DFT results

DFT-PBEsol run on α-cristobalite SiO2(101) slab bearing 4.9 single silanols (≡Si-OH) per square nanometer of surface, band of the O-H stretch of hydrogen-bonded OH bonded to In and Si (one mode per cell) at the reacting site after the step In-O-H* + HfCl4 → In-O-HfCl3* + HCl (earlier: InMe3 binds at O-H and loses Me as CH4, then H2O replaces the grafted group's Me with OH, releasing CH4 (twice)), 1.6 nm² supercell (remark: not checked against measurements; another conformer than in r2SCAN+rVV10; the product may have lower forms) finished: IR band intensity per simulation cell (electric field along the surface normal) = 200 km/mol